Computed values

HISS run on interstitial O near the interface of amorphous Al2O3 on amorphous InGaZn4O7, 2.5 Å into the amorphous InGaZn4O7 from interface 2, bonded to 3 In at charge 0, bonded to 3 In at charge -2 (remark: one site in one model; a metastable level in HSE06; includes a wider rearrangement of the stack; not converged with the cell's size; the same calculation in HSE06 missed its lab check) finished: transition level above valence band of amorphous InGaZn4O7 (-1/-2) = 1.91 eV
TASK run on oxygen vacancy near the a-HfO2/a-InGaZn4O7 interface, 0.6 Å into the amorphous InGaZn4O7 from interface 1, at a site bonded to 1 Ga + 1 Hf + 1 Zn (remark: one site in one model; the glass itself may hold the carrier; a nearby site is lower; a lower state of another sort isn't counted; includes a wider rearrangement of the stack; not converged with the cell's size; a lower structure may be missing; the same calculation in HSE06 missed its lab check) finished: transition level above valence band of amorphous InGaZn4O7 (+2/0) = 2.00 eV